Computed values

loss of CO from MnCl(CO)4 to give MnCl(CO)3 in the gas phase by PBE0-D3(BJ)//ωB97X-D3(BJ) (remark: not checked against measurements) → ΔE_diss(0 K) 1.05 eV